{"formula": "MoP", "sg": "P-6m2", "case": "Cd impurity, rich limits set by the pure elements or spontaneous vacancies, ignoring other compounds", "xc": "optB86b-vdW on r²SCAN geometries", "remark": "not checked against measurements", "activation energy for interstitial diffusion at equilibrium under Mo-rich conditions, referenced to the most stable site [eV]": 6.53, "activation energy for interstitial diffusion at equilibrium under P-rich conditions, referenced to the most stable site [eV]": 6.69}
{"formula": "reaction of H3PO4 with Ge(OH)–OGeOH (model compound for GeO) that cleaves the Ge–O linkage in aqueous solution", "case": "3 further explicit waters, etchant at 1 mol/L, associative path", "xc": "ωB97M-V/SMD//B3LYP-D4", "remark": "this method missed its lab check; counts from a minimum that may not be reached; rough, as its top isn't a saddle", "Gibbs energy of activation at 25 °C taken as the largest increase from the reactants or any preceding minimum on or off the reaction path [kJ/mol]": 28.2, "log10 of the per-bond transition state theory rate in s⁻¹ at 25 °C in 1 M etchant": 7.8, "decimal logarithm of the second-order Eyring rate coefficient per bond in dm³ mol⁻¹ s⁻¹ at 25 °C and infinite dilution": 9.8}
{"formula": "CaO", "sg": "Fm-3m", "case": "in tension along [110], other stresses relaxed", "xc": "RPBE", "remark": "the same calculation in r2SCAN missed its lab check; in r2SCAN an instability sets in before the peak", "tensile σ_ideal (first true-stress peak) [GPa]": 18.8}
{"formula": "a shorted capacitor of polar (Pca21) HfO2 (001) between W(110) electrodes", "case": "8 cation planes thick, bcc W strained to fit the film, abrupt single-domain model, polarization counted from cubic fluorite, with 1 O added for each outermost cation at its top interface, polarized away from the top interface", "xc": "HSE06 band edges on the r²SCAN+rVV10 line-up", "remark": "this method missed its lab check", "Φ_n (P pointing away from the interface) [eV]": 2.57, "n-type SBH (polarization into the interface) [eV]": 2.75, "hole barrier Φ_h at the interface with negative bound polarization charge [eV]": 3.57, "hole barrier height for polarization directed toward the interface [eV]": 3.39}
{"formula": "galena (PbS)", "sg": "Fm-3m", "case": "Na interstitial defect", "xc": "DFT-HSE06", "nearest-neighbour distance d_NN of Na (neighbour: S), charge +1 [Å]": 2.71}
{"formula": "reaction Sc(Me-amd)Cp2* → ScCp2* + Me-amd* on Al/Sc-terminated Al3Sc(111) precovered with 2.0 (Cp) per nm²", "case": "2.03 nm² cell, Me-amd: N,N'-dimethylacetamidinate", "xc": "r²SCAN+rVV10//rev-vdW-DF2", "remark": "the same calculation in rev-vdW-DF2 missed its lab check on clean surfaces' barriers; the barrier may be too high, as the path starts above the reactants' lowest state; the layer rearranges into a higher form than its reference, and a lower one may exist; DFT didn't follow the whole path; the clean surface's value is doubtful; it binds differently on the clean surface", "ΔE_TS relative to the clean surface (gas-phase reference for both) [eV]": 2.75}
{"formula": "intragranular diffusion of O in bulk W", "xc": "DFT-PBEsol", "remark": "the same calculation in r2SCAN missed its lab check", "energy difference between substitutional O and the most stable state of O there [eV]": 0.25, "interstitial O energy relative to the most stable O site there [eV]": 0.00}
{"formula": "dissociation of adsorbed H2O into adsorbed OH and H on Rh(111) at an EtCp precoverage of 1.9 nm⁻²", "case": "1.57 nm² cell", "xc": "rev-vdW-DF2", "remark": "not checked against measurements", "energy change of the surface reaction, each species adsorbed on its own [eV]": -0.07}
{"formula": "a shorted capacitor of wurtzite ZnO (0001) between CoAl(110) electrodes", "case": "8 cation planes thick, CsCl-type CoAl strained to fit the film, single domain", "xc": "PBEsol on r²SCAN+rVV10 geometries", "remark": "the same calculation in HSE06 missed its lab check; an interface reacted; carriers spilled into the film in r2SCAN+rVV10, so barriers and fields reflect a pinned band edge, not the interface", "Φ_n (P pointing away from the interface) [eV]": -1.03, "n-type SBH (polarization into the interface) [eV]": -0.05, "hole barrier Φ_h at the interface with negative bound polarization charge [eV]": 1.73, "hole barrier height for polarization directed toward the interface [eV]": 0.75}
{"formula": "reaction CoCp(CO)2* → CoCp(CO)* + CO* on Si-terminated CoSi2(111) precovered with 16.1 Si per nm²", "case": "1.49 nm² cell", "xc": "r²SCAN+rVV10//rev-vdW-DF2", "remark": "the same calculation in rev-vdW-DF2 missed its lab check on clean surfaces' barriers", "E_TS − E_IS, with the adsorbed reactant as initial state [eV]": 0.96, "E_TS relative to the gas-phase reactant [eV]": -0.15, "ΔE_TS relative to the clean surface (gas-phase reference for both) [eV]": 0.52}
{"formula": "amorphous In-Ga-O with In:Ga = 1:5", "case": "Ga atom (bonded to 4 O; 2.99 Å from the defect) at an O vacancy holding one H (charge +1; as H on metal; the missing O was bonded to 4 Ga; nearest metals Ga at 1.9 Å, Ga at 2.1 Å, Ga at 2.5 Å, Ga at 2.7 Å and Ga at 3.0 Å)", "xc": "DFT-r2SCAN", "remark": "such values missed their lab check; a learned potential made the glass; the structure isn't a minimum in HSE06; includes a lasting rearrangement of the glass", "nuclear quadrupole coupling constant C_Q of ⁷¹Ga [MHz]": 19.5, "electric field gradient asymmetry parameter": 0.56}
{"formula": "(110)-oriented InP with a clean surface", "case": "etch step (*F)(*P)(*PF)2InF2 → the surface without it + InF3(g) (InF3 leaving; once the site has reacted with 3 F2), 1.47 nm² cell", "xc": "ωB97M-V//r²SCAN+rVV10", "remark": "not checked against measurements; it's only for a move to another site; other bonds change too", "ΔE_r for forming the adsorbed products, before they desorb [eV]": 0.41}
{"formula": "IrO(EtCp) adsorbed on Ir(100)", "xc": "rev-vdW-DF2", "remark": "an adsorbate's ring lies on the surface, and has nearly left its metal", "sum of net atomic Bader charges over the adsorbate [e]": -0.19, "Δφ on adsorption at 1.19 nm² per adsorbate [eV]": -0.65, "maximum harmonic vibrational wavenumber of the adsorbate [cm⁻¹]": 3038}
{"formula": "hydroxylated β-Ga2O3(010) (5.8 terminal OH/nm², 5.8 bridging OH/nm²)", "case": "surface O atom (bonded to Ga, and to Hf of the adsorbate; 0.1 Å below the adsorbate-free surface's top heavy atom) beside reacted HfCp(NMe2)3 (turned into C11H25HfN3 (with H2 from the slab, on O)), coverage 0.73 per nm²", "xc": "HSE06 ΔSCF on r²SCAN+rVV10 geometries", "remark": "its lab check passed, but had no case like this; other products may be lower", "O 1s core ionization energy (relative to the vacuum level of the surface with no adsorbate, calibrated using one experimental peak) [eV]": 535.04, "O 1s relative binding energy (substrate line set to zero) [eV]": -0.72}
{"formula": "gas-phase dissociation Cu(Me-amd)2 → Cu(Me-amd) + Me-amd", "case": "Me-amd: N,N'-dimethylacetamidinato", "xc": "PBE0-D3(BJ)//ωB97X-D3(BJ)", "remark": "not checked against measurements", "BDE(0 K) [eV]": 2.93}
{"formula": "surface reaction HCHO_ads → HCO_ads + H_ads on Ru(0001) with 11.8 × 10¹⁴ cm⁻² of preadsorbed O", "case": "1.02 nm² cell", "xc": "r²SCAN+rVV10//rev-vdW-DF2", "remark": "the same calculation in rev-vdW-DF2 missed its lab check on clean surfaces' barriers; the barrier may be too high, as the path starts above the reactants' lowest state", "E_TS − E_IS, with the adsorbed reactant as initial state [eV]": 0.64, "reverse activation barrier from the separately adsorbed products [eV]": 0.72, "ΔE_TS relative to the clean surface (gas-phase reference for both) [eV]": 1.36}